First-principles data

| Crystal | Symmetry | Functional | Remark | Energy of mixing from Ta2MoCN2 and Ta2MoSiN2 in the Amm2 structure [meV/atom] |
|---|---|---|---|---|
| Mo2Ta4SiCN4 | Imm2 | PET-OMat-S (machine-learned potential) | doubtful: the cell and its end members may not have kept one structure | 153.6 |